DFT results

## spinel Co₃Se₄
r2SCAN results
first-neighbor distance r(Co–Se): 2.37 angstrom